{"compound": "cubic Mg3 O4 Sr1", "space_group": "No. 221", "method": "MACE-MPA-0 (machine-learned potential)", "ΔH_f [eV per atom]": -2.5}
{"compound": "trigonal C1 N2 Ta3 Ti3", "space_group": "No. 156", "method": "DFT-r2SCAN", "phonon-induced electrical resistivity parallel to the basal plane at room temperature [μΩ-cm]": 47.85, "c-axis ρ_e-ph at room temperature [μΩ-cm]": 67.85, "e-ph coupling constant": 0.291, "electron mean free path λ (300 K) [nm]": 5.677}
{"compound": "rhombohedral Mg2 Se1 Te1", "space_group": "No. 166", "method": "DFT-PBEsol", "polycrystalline longitudinal sound velocity [km s⁻¹]": 4.805, "polycrystalline transverse sound velocity [km s⁻¹]": 2.851, "Debye temperature Θ_D from the average sound velocity [K]": 330.7}
{"compound": "tetragonal In2 Ti2 Zn1 Zr1", "space_group": "No. 139", "method": "BEEF-vdW", "atomic volume [A^3/atom]": 19}
{"compound": "NbVC", "space_group": "P4/nmm", "method": "PET-MAD-S 1.6 (machine-learned potential)", "remark": "without LO-TO splitting", "ω_max(Γ) [1/cm]": 670}
{"compound": "monoclinic Ag1 Au2 Sn1", "space_group": "No. 6", "method": "HSEsol", "calculated band gap [eV]": 0.0}
{"compound": "monoclinic Br1 Cl2 I3 Rb6", "space_group": "No. 5", "method": "DFT-r2SCAN", "static k value": 6}
{"compound": "orthorhombic Al3 Ni5", "space_group": "No. 65", "system": "+2% equibiaxial strain in (010)", "method": "CHGNet 0.3.0 (machine-learned potential)", "remark": "doubtful: it relaxed to a cell whose proportions differ from the given one's by over 8%; without LO-TO splitting", "ω_max(Γ) [1/cm]": 311}
{"compound": "PtZnIn", "space_group": "F-43m", "method": "SG4", "ΔH_f [eV per atom]": -0.3}
{"compound": "rhombohedral Cd6 Hg1 Te7", "space_group": "No. 160", "method": "PET-OMat-S (machine-learned potential)", "single-crystal elastic constant C44 [GPa]": 11.05, "Hill-averaged Poisson ratio": 0.333, "polycrystalline longitudinal sound velocity [km s⁻¹]": 2.976, "polycrystalline transverse sound velocity [km s⁻¹]": 1.490, "Debye temperature Θ_D from the average sound velocity [K]": 150.0}
{"compound": "orthorhombic Ca2 Cu2 Sn1", "space_group": "No. 65", "system": "in the Y2Cu2Sn lattice", "method": "DFT-r2SCAN", "DOS within ~0.2 eV of E_F [states/eV per atom]": 0.502}
{"compound": "tetragonal Rh1 Ru1", "space_group": "No. 123", "method": "DFT-r2SCAN", "remark": "doubtful", "mixing energy relative to Rh and Ru in the Fm-3m structure [meV per atom]": 6.443}
{"compound": "monoclinic Cd1 Mg1 Te3 Zn1", "space_group": "No. 3", "method": "AM05", "atomic volume [A^3/atom]": 28}
{"compound": "tetragonal Pd1 Pt3 Y4", "space_group": "No. 123", "method": "DFT-HSE06", "calculated band gap [eV]": 0.0}
{"compound": "tetragonal Ga2 Se2 Te1", "space_group": "No. 109", "method": "r2SCAN+D3(BJ)-ATM", "calculated band gap [eV]": 2.1}
{"compound": "BiSeCl", "space_group": "P63mc", "system": "on the lattice of BiSeBr", "method": "HSE06+D3", "calculated smallest direct gap [eV]": 2.186}
{"compound": "orthorhombic Al6 P1 Sb5", "space_group": "No. 25", "method": "HISS", "calculated band gap [eV]": 1.5}
{"compound": "chalcopyrite AgAlS2", "space_group": "I-42d", "method": "DFT-r2SCAN", "ΔH_f [eV per atom]": -0.9}
{"compound": "monoclinic Ag3 Cd1 Pt6", "space_group": "No. 6", "method": "WC", "DOS within ~0.2 eV of E_F [states/eV per atom]": 0.641}
{"compound": "antiperovskite Sc3InN", "system": "-3% [111] uniaxial strain, lateral dimensions fixed", "method": "PET-MAD-S 1.6 (machine-learned potential)", "energy relative to the unstrained structure [meV per atom]": 10.36, "σ_uniaxial (tensile > 0) [GPa]": -6.497}
{"compound": "MgYAlPb2", "space_group": "P3m1", "method": "PET-OMat-S (machine-learned potential)", "atomic volume [A^3/atom]": 28}
{"compound": "tetragonal Ag1 Ga1 P1 Pd4", "space_group": "No. 123", "method": "r2SCAN+D3(BJ)", "atomic volume [A^3/atom]": 15}
{"compound": "triclinic Al2 Cu2 S2 Se1 Te1", "space_group": "No. 1", "method": "DFT-HSE06", "ΔH_f [eV per atom]": -0.8}
{"compound": "rhombohedral Co3 Cu1 Ta2", "space_group": "No. 166", "method": "DFT-PBEsol", "single-crystal elastic constant C33 [GPa]": 449.4, "single-crystal elastic constant C44 [GPa]": 101.9, "Hill-averaged Poisson ratio": 0.295, "polycrystalline longitudinal sound velocity [km s⁻¹]": 5.603, "polycrystalline transverse sound velocity [km s⁻¹]": 3.019, "Debye temperature Θ_D from the average sound velocity [K]": 433.1}
{"compound": "orthorhombic Co1 Cu1 Pt2", "space_group": "No. 47", "method": "DFT-PBEsol", "lowest optical phonon frequency at Γ (imaginary shown as negative) [1/cm]": 87.51}
{"compound": "orthorhombic Mo1 N4 Ta2 W1", "space_group": "No. 38", "method": "DFT-r2SCAN", "theoretical density [g/cc]": 13.86, "⟨d_NN⟩ [Å]": 2.194, "lattice parameter a [Å]": 2.869, "b-axis length [Å]": 5.805, "cell length c [Å]": 10.04, "average bond length from Mo to its 6 closest atoms [Å]": 2.223}
{"compound": "cubic Ga1 Mn2 Re1", "space_group": "No. 225", "method": "r2SCAN+rVV10", "remark": "doubtful: the cells may be in different spin or electronic states, so their differences needn't come from the stated change", "DOS within ~0.2 eV of E_F [states/eV per atom]": 0.515, "mean magnitude of the group velocity on the Fermi surface [10⁵ m/s]": 2.734}
{"compound": "tetragonal F4 Tl2 V1", "space_group": "No. 139", "system": "+0.8% equibiaxial strain in (001)", "method": "DFT-r2SCAN", "lowest optical phonon frequency at Γ (imaginary shown as negative) [1/cm]": 34.18}
{"compound": "γ-molybdenum monocarbide", "system": "-1% equibiaxial strain in (0001)", "method": "DFT-PBEsol", "lowest optical phonon frequency at Γ (imaginary shown as negative) [1/cm]": 555.1}
{"compound": "Ag2HfZn3", "space_group": "P4/mmm", "method": "DFT-HSE06", "remark": "doubtful: it includes the strain energy of another functional's geometry", "ΔH_f [eV per atom]": -0.1}
{"compound": "triclinic Br2 Cl1 I3 Li6", "space_group": "No. 1", "method": "PET-OMat-S+D3(BJ) (machine-learned potential)", "polycrystalline transverse sound velocity [km s⁻¹]": 1.371, "Debye temperature Θ_D from the average sound velocity [K]": 154.6}
{"compound": "orthorhombic tantalum carbide", "space_group": "No. 63", "method": "DFT-HSE06", "remark": "without LO-TO splitting", "ω_max(Γ) [1/cm]": 626}